According to r²SCAN, Cu$_2$Y$_3$B$_2$N$_3$ (space group I4/mmm) has a Drude plasma frequency of 4.58 eV, an rms Fermi velocity ⟨v_F²⟩^(1/2) of 6.27 ×10⁵ m/s, a product of resistivity and mean free path of 15.7 ×10⁻¹⁶ Ω m², a minimum unscreened plasma frequency of 2.33 eV, an ω$_p$,max of 5.36 eV and a ρ$_{0λ}$ along the best axis of 11.7 ×10⁻¹⁶ Ω m².
According to r²SCAN, Am$_6$CdSi$_2$S$_{14}$ (space group P3) has a Drude plasma frequency of 0.24 eV, an rms Fermi velocity ⟨v_F²⟩^(1/2) of 0.39 ×10⁵ m/s, a product of resistivity and mean free path of 377 ×10⁻¹⁶ Ω m², a minimum unscreened plasma frequency of 0.17 eV, an ω$_p$,max of 0.34 eV and a ρ$_{0λ}$ along the best axis of 218 ×10⁻¹⁶ Ω m².
According to r²SCAN, Pt$_5$GeSb (space group P4/mmm) has a Drude plasma frequency of 4.33 eV, an rms Fermi velocity ⟨v_F²⟩^(1/2) of 4.51 ×10⁵ m/s, a product of resistivity and mean free path of 13.9 ×10⁻¹⁶ Ω m², a minimum unscreened plasma frequency of 3.92 eV, an ω$_p$,max of 5.05 eV and a ρ$_{0λ}$ along the best axis of 10.7 ×10⁻¹⁶ Ω m².
At the r²SCAN level, In$_3$ZnPd$_4$ (space group P4/mmm) shows a Drude plasma frequency of 7.10 eV, an rms Fermi velocity ⟨v_F²⟩^(1/2) of 9.83 ×10⁵ m/s, a product of resistivity and mean free path of 9.83 ×10⁻¹⁶ Ω m², a minimum unscreened plasma frequency of 6.43 eV, an ω$_p$,max of 7.41 eV and a ρ$_{0λ}$ along the best axis of 8.95 ×10⁻¹⁶ Ω m².